DFT results

gaseous Mo(CO)5(thf)⁺, doublet, cation of: pentacarbonyl(tetrahydrofuran)molybdenum by ωB97X-D3(BJ) → maximum C-Mo-O angle 180 degrees